Calculated properties

With MS1, we obtain for NiMo in Pmma a cell volume per atom of 12.8 Å^3/atom.